optB86b-vdW gives a parallel bilayer of CdCl2 on GaSe in AbbA BcA stacking (sites lettered from the bottom, anions in capitals, strained to a common lattice) (remark: not checked against measurements; sensitive to the choice of valence shells) an interlayer spacing between the facing atomic planes of 3.127 Å.
r2SCAN+rVV10 gives a parallel bilayer of CdI2-type ZnBr2 on GaSe in AbbA BcA stacking (sites lettered from the bottom, anions in capitals, strained to a common lattice) (remark: not checked against measurements) an interlayer spacing between the facing atomic planes of 3.321 Å, an electrostatic potential step (vacuum above minus below) of 69.1 mV, an interlayer breathing mode of rigid layers of 26.2 cm-1 and an electron transfer from the lower layer to the upper of -1.63 ×10¹² cm⁻².